Computed values

Compound & Symmetry & Case & Theory & Density of states within about 0.4 eV of the Fermi level [states/eV per atom] \\
\hline
ordered Hf₀.₅Ti₀.₅Cr₂ & F-43m, no. 216 & periodic 1/1 multilayer & LDA+SOC & 0.733 \\
ZrTiTa2Co2 & Cmmm & 1 + 1 superlattice & MGGAC & 1.028 \\